Calculated properties

TiN [Fm-3m], ordered alloy with Mn on 1 of 8 Ti sites, neutral Ti7MnN8 cell of symmetry Fm-3m, in tension along [100], other stresses relaxed by r²SCAN → length of the most stretched Mn–N bond at 0% tensile strain 2.167 angstrom, length of the most stretched Mn–N bond at 1% tensile strain 2.193 angstrom, length of the most stretched Mn–N bond at 2.5% tensile strain 2.234 angstrom, length of the most stretched Mn–N bond at 5% tensile strain 2.304 angstrom, length of the most stretched Mn–N bond at 7.5% tensile strain 2.373 angstrom, length of the most stretched Mn–N bond at 10% tensile strain 2.443 angstrom